DFT results

## CoNiPtSi3 (Pm)
rSCAN results
remark: doubtful: it includes the strain energy of another functional's geometry
energy of mixing from CoNi2Si3 and CoPt2Si3 in the P21/m structure: 10.90 meV/atom